| formula | symmetry | case | method | remark | result |
|---|---|---|---|---|---|
| 3C-SiC | F$\bar{4}$3m, No. 216 | Fe dopant on a Si site, 3C polytype, charge 0, spin 2, about C3v symmetry, nucleus: C with 3 Si at 1.86 to 1.89 Å and 1 Fe at 1.97 Å, 1.97 Å from the atom with the most spin, mean of 3 alike | HSE06 hybrid DFT | may be spin-contaminated | A$_{iso}$(¹³C) 4.31 MHz; dipolar ¹³C hyperfine coupling constant T (A∥ = a$_{iso}$ + 2T) 3.44 MHz; site spin magnetisation (Voronoi-cell integration) 0.115 electrons; local s-channel spin population (PAW-sphere projection) 0.003 electrons; p-projected spin magnetization within the atom's PAW sphere 0.046 electrons |
| C | Fd$\bar{3}$m, No. 227 | Si–vacancy pair, charge -1, spin 1/2, about C2h symmetry, nucleus: C with 4 C at 1.53 to 1.55 Å, 2.47 Å from the atom with the most spin, mean of 4 alike | DD-PBE0 on HSE06 geometries | - | A$_{iso}$(¹³C) 5.99 MHz; dipolar ¹³C hyperfine coupling constant T (A∥ = a$_{iso}$ + 2T) 1.99 MHz; site spin magnetisation (Voronoi-cell integration) 0.013 electrons |